Compound & Space group & Case & experimental value & Method & Remark & Result \\
\hline
GaAlBAs3 & P3m1 & -0.8% biaxial strain in the (0001) plane & - & DFT-LDA & - & calculated smallest direct gap 0.372 eV \\
BiSi$_{2}$NbO$_{8}$ & I$\bar{4}$m2 & - & - & r²SCAN & - & mean electron effective mass 1.59 electron masses \\
LiZnN & P4/nmm & - & LiZnN (antifluorite type, F-43m): density 4.61 g/cm³ & DFT-LDA & - & density 4.900 g/cm³; mean distance to the nearest neighbour 2.113 Å \\
CsZnBr$_{3}$ & P6$_{3}$/mmc & - & - & GGA-PBEsol & - & calculated smallest direct gap 3.241 eV \\
ScGeInTe$_{4}$ & I$\bar{4}$m2 & - & - & PET-MAD-S 1.6 (machine-learned potential) & - & lowest optical phonon at the zone centre (negative if imaginary) -112.9 cm⁻¹ \\
antifluorite K$_{2}$Te & - & +6.75% shear deformation between [001] and [110] & - & DFT-LDA & - & energy relative to the unstrained cell 4.325 meV/atom; shear stress 0.494 GPa \\
LuAuGe & P63mc & +1% uniaxial strain along [0001], other dimensions held & - & GGA-PBE & doubtful & density of states within about 0.2 eV of the Fermi level 0.150 states/eV per atom \\
ScTaAl$_{2}$As$_{2}$ & F222 & - & - & PET-OMAD-S (machine-learned potential) & - & lowest optical phonon at the zone centre (negative if imaginary) 104.3 cm⁻¹ \\
La2LuAlO6 & R-3 & - & - & PET-OMat-S (machine-learned potential) & - & volume 13 Å³ per atom \\
L10 MnAl & - & - & - & GGA-PBE & - & bulk modulus 131 GPa \\
ZrNbN$_{2}$ & P4/mmm & - & - & GGA-PBEsol & - & elastic constant C33 649.8 GPa; elastic constant C44 114.5 GPa; Poisson's ratio (Hill average) 0.273; longitudinal speed of sound in a polycrystal 8.037 km/s; transverse speed of sound in a polycrystal 4.490 km/s; elastic Debye temperature 666.6 K \\
Li$_{2}$HfWO$_{6}$ & R3 & ε_[0001] = -3%, uniaxial & - & SevenNet-0 (machine-learned potential) & - & energy relative to the unstrained cell 5.125 meV/atom; uniaxial stress, positive in tension -4.869 GPa \\
Tl$_{6}$SiGeF$_{14}$ & Cmmm & under 4.5 GPa & - & revPBE & - & hole mass (harmonic mean over directions) 1.085 m_e \\
wurtzite CuCl & P6$_{3}$mc & +1.6% axial strain along [1$\bar{1}$00] at fixed cross-section & unstrained CuCl (F-43m): band gap 3.3 eV & GGA-PBE & - & calculated smallest direct gap 0.529 eV \\
Co5Ge2Si3 & C2/m & +0.75% biaxial strain in the (001) plane & - & MACE-MPA-0 (machine-learned potential) & - & volume 11 Å³ per atom \\
AlB2-type TaB$_{2}$ & - & - & density 12620 kg/m³ (hexagonal), a = 3.078 Å (hexagonal) & GGA-PBEsol & - & density 12.42 g/cm³; mean distance to the nearest neighbour 1.995 Å; lattice constant a 3.085 Å; lattice constant c 3.286 Å; mean distance from the Ta site to its 12 nearest neighbours 2.423 Å \\